Simulation summary

Within PBE+D3(BJ), a 2D sheet of Sb2Se3 [#62] (2 layers) is found to have a hole mass (harmonic mean over directions) of 0.793 m_e.

Within GGA-PBEsol, MgHgZnTe3 [P3m1] is found to have an electron effective mass of 0.05 m_e.

The (110) surface plane of AlSb [#63] (16.7 Å film) was studied in GGA-PBEsol, where its mean distance to the nearest neighbour equals 2.765 Å, its distance between the film's outermost nuclei equals 15.48 Å and its shortest distance between two atoms equals 2.712 Å.

Within DFT-LDA, the (111) surface plane of cubic BaCl2 [#225] (8.4 Å film) is found to have a surface energy of 0.27 J/m2.

The (11-20) surface plane of Al2PAs [#160] (11.8 Å film) was studied in PBE0@PBE, where its ionization potential equals 6.29 eV.

A neutral N-site vacancy in rock salt HfN [#225] (32-atom cell, N-rich) was studied in r2SCAN meta-GGA (remark: doubtful: it includes the strain energy of another functional's geometry), where its formation energy equals 3.54 eV.

Within HSE06@PBE, the (100) surface plane of GaAl2PAs2 [#119] (6.0 Å film) is found to have a calculated band gap of 0.94 eV.

Within GGA-PBEsol, the (11-20) surface plane of Cd2SeTe [#160] (9.1 Å film) is found to have an electron affinity of 4.28 eV.